monoclinic SnTaZr₂Se₈ (space group Pm) by rVV10 → average DOS within approximately ±0.4 eV of the Fermi level 0.291 states/eV per atom
Ti2TaNbC4 (space group Pmmm), neutral C vacancy (next to 2 Nb, 2 Ta and 2 Ti), 32-atom cell by DFT-r2SCAN → average DOS within approximately ±0.4 eV of the Fermi level 0.282 states/eV per atom
rhombohedral Bi₃Sc₈AsTe₄ (space group R3̄m), neutral Bi antisite on the Te site (BiTe) (site 1 of 2), 32-site supercell by DFT-PBEsol → average DOS within approximately ±0.4 eV of the Fermi level 0.499 states/eV per atom
rock-salt TiN (space group Fm-3m) by DFT-PBEsol → average DOS within approximately ±0.4 eV of the Fermi level 0.404 states/eV per atom
WPt2 (space group Immm), In substituting for Pt, 25% In by DFT-HSE06 → average DOS within approximately ±0.4 eV of the Fermi level 0.469 states/eV per atom
tetragonal CrNbN (space group P4/nmm), Hf replacing Nb (HfNb), 1 of 8 replaced by DFT-HSE06 → average DOS within approximately ±0.4 eV of the Fermi level 0.251 states/eV per atom
orthorhombic AlCdZn₂Pt₄ (space group Amm2) by DFT-r2SCAN (remark: doubtful) → average DOS within approximately ±0.4 eV of the Fermi level 0.227 states/eV per atom
tetragonal CuNi₈ (space group I4/mmm), neutral Cu antisite on the Ni site (CuNi) (next to 1 Cu and 11 Ni), 27-site supercell by DFT-PBEsol → average DOS within approximately ±0.4 eV of the Fermi level 1.503 states/eV per atom, spin polarization near the Fermi level -57.26 %, net spin magnetic moment per cell 12.55 Bohr magnetons, maximum site-projected spin moment 0.591 Bohr magnetons
rhombohedral In₂Ti₂N (space group R3̄m), neutral O in an interstitial position (Oᵢ), 35-site supercell by HSEsol → average DOS within approximately ±0.4 eV of the Fermi level 0.388 states/eV per atom
tetragonal CuIrCa₂N (space group P4/mmm), neutral Ir-site vacancy (VIr), 30-site supercell by DFT-HSE06 → average DOS within approximately ±0.4 eV of the Fermi level 0.282 states/eV per atom
Ca3Al4Sn2 (space group P31m) by OFR2 → average DOS within approximately ±0.4 eV of the Fermi level 0.329 states/eV per atom
rhombohedral YLaPS (space group R3m) by DFT-PBEsol → average DOS within approximately ±0.4 eV of the Fermi level 0.349 states/eV per atom
orthorhombic Hf₂O (space group Pnnm), Cl replacing O (ClO), 1 of 8 replaced by DFT (LDA) → average DOS within approximately ±0.4 eV of the Fermi level 0.375 states/eV per atom
monoclinic SnPt₆Ba₂Ge (space group C2/m), neutral Pt-site vacancy (VPt) (site 1 of 2), 30-site supercell by BLYP → average DOS within approximately ±0.4 eV of the Fermi level 0.371 states/eV per atom
rhombohedral LaB₂C (space group R3̄m) by vdW-DF → average DOS within approximately ±0.4 eV of the Fermi level 0.300 states/eV per atom
orthorhombic Zn₂Ca₅Sb (space group Fmmm), neutral Sb-site vacancy (VSb), 32-site supercell by DFT (LDA) → average DOS within approximately ±0.4 eV of the Fermi level 0.886 states/eV per atom
HfMn4As2 (space group P42/mnm) by rev-vdW-DF2 → average DOS within approximately ±0.4 eV of the Fermi level 1.028 states/eV per atom, spin polarization near the Fermi level 6.01 %, maximum site-projected spin moment 0.127 Bohr magnetons
orthorhombic Ag₅Pt₅Sr₂ (space group Pmmm) by SOGGA → average DOS within approximately ±0.4 eV of the Fermi level 0.407 states/eV per atom
hexagonal VNbCSn (space group P6̄m2), neutral vanadium-site vacancy (v_V), 32-site supercell by DFT-HSE06 → average DOS within approximately ±0.4 eV of the Fermi level 0.444 states/eV per atom
tetragonal Cu₂RhMg (space group P4/mmm), neutral Cu-site vacancy (VCu), 32-site supercell by DFT-r2SCAN → average DOS within approximately ±0.4 eV of the Fermi level 0.520 states/eV per atom
rhombohedral TaS₂ (space group R3̄m), Te replacing S (TeS) (site 2 of 2), 1 of 16 replaced by DFT-r2SCAN → average DOS within approximately ±0.4 eV of the Fermi level 0.446 states/eV per atom
tetragonal Nb₃Ti (space group P4/mmm), Sc replacing Nb (ScNb) (next to 4 Nb and 4 Ti), 16.7% Sc-doped by rVV10 → average DOS within approximately ±0.4 eV of the Fermi level 1.543 states/eV per atom
tetragonal RuMoNb₂ (space group P4/mmm), neutral Nb-site vacancy (VNb), 32-site supercell by DFT-HSE06 → average DOS within approximately ±0.4 eV of the Fermi level 0.429 states/eV per atom
Eu2Hf2O7 (space group Fd-3m), neutral Eu vacancy, 44-atom cell by EV93 → average DOS within approximately ±0.4 eV of the Fermi level 0.600 states/eV per atom, spin polarization near the Fermi level 85.60 %, net spin magnetic moment per cell 39 Bohr magnetons, maximum site-projected spin moment 5.985 Bohr magnetons